Simulation summary

* monoclinic In2Te3 in Cc: r2SCAN+rVV10 formation energy -0.42 eV per atom [expt.: In2Te3 (F-43m): formation enthalpy = -191.7 kJ/mol]
* orthorhombic K3Li2Ti2F11 in Pmma: r2SCAN+U (remark: the magnetic order is undecided) largest atomic moment 0.72 μB, magnetisation 0.05 T
* monoclinic Rb2PbSn in C2/c, (201)-oriented surface: r2SCAN+rVV10 surface energy 0.26 J/m²
* GeMoO4 in P-1: r2SCAN meta-GGA formation energy -1.92 eV per atom